Q: What does r²SCAN + SOC give for orthorhombic Ag₂GeTe₂Se [#36] (remark: The undoped crystal's own electrons and holes change the coefficient by 10 μV/K or more up to 10¹⁸ per cm³ at 300 K, up to 10¹⁹ at 600 K and up to 10²⁰ at 900 K, and the second set's often at heavier doping and lower temperature too. Those values, of which some even have their sign reversed, hang on the gap, and on giving electrons and holes the same relaxation time. r2SCAN usually makes a gap too narrow. HSE06 gives these bands a gap of 0.53 eV)?
A: The intrinsic conductivity normalised by the relaxation time τ at room temperature is 0.070 ×10¹⁸ per Ω m s, the intrinsic conductivity normalised by the relaxation time τ at 600 K is 0.72 ×10¹⁸ per Ω m s and the intrinsic conductivity normalised by the relaxation time τ at 900 K is 1.8 ×10¹⁸ per Ω m s.

Task: estimate the DFT-r2SCAN result for trigonal IrZnAsO₆ [#163] (at T = 300 K).
Answer: 50% thermal conductivity accumulation frequency 66 cm^-1 and 90% thermal conductivity accumulation frequency 168 cm^-1

Task: estimate the DFT-r2SCAN result for PtS [P42/mmc].
Answer: temperature coefficient of the conduction band edge at room temperature (fixed lattice) -0.16 meV/K, CBM ZPR (fixed lattice) -22 meV and CBM renormalization at room temperature without thermal expansion -58 meV

Q: What does r²SCAN+U give for Bi2AlCrO6 [R3] (at 600 K)?
A: The 50% thermal conductivity accumulation frequency is 50 cm^-1 and the 90% thermal conductivity accumulation frequency is 246 cm^-1.